a free-standing (010) film of 8 cation layers cut from antipolar orthorhombic (Pbca) HfO2, indexed on a 10.0 × 5.2 × 5.0 Å cell, bare
functional: r2SCAN+rVV10
remark: not checked against measurements
surface energy (mean of both faces): 2.23 J/m2
E_rel (reference: bulk monoclinic P21/c): 461.6 meV per cation
total energy of the corresponding bulk phase relative to the bulk m-phase (P21/c): 24.0 meV per cation
absolute electrostatic potential energy difference between the vacuum regions on either side of the slab: 0.00 eV